hexafluorobutadiene adsorbed on hydroxylated rutile SnO2(110), with 4.7 terminal OH and 4.7 bridging OH per nm², coverage 0.78 per nm², intact by RPBE-D3//r2SCAN+rVV10 (remark: not checked against measurements; electrons probably enter the slab's conduction band, so it's sensitive to the cell and method; a lower structure may have been missed; depends on the slab's thickness; a bond of the surface opens) => adsorption energy (negative if bound) -0.63 eV
phenol adsorbed on α-cristobalite SiO2(101) with 2.4 OSiMe3 and 2.4 OH per nm², 0.61 intact molecules per nm² by r2SCAN+rVV10 (remark: not checked against measurements; distant slab atoms move, so it may depend on the cell's size; one of several forms of this termination) => adsorption energy (negative if bound) -0.92 eV
AlHF₂ on the (111) surface of iridium by rev-vdW-DF2 (remark: this method missed its lab check; a bond is so stretched that an adsorbate may be little more than its pieces) => adsorption energy E_ads (negative = bound) -2.58 eV, formation energy, ΔE_form, using solid Al, HF gas and H₂ gas as references -4.79 eV
XeF₂ on 4H-SiC(0001) terminated by one OH group per surface Si atom, 1.02 intact molecules per nm² by rev-vdW-DF2//r2SCAN+rVV10 (remark: not checked against measurements; an idealized termination) => adsorption energy (negative if bound) -0.26 eV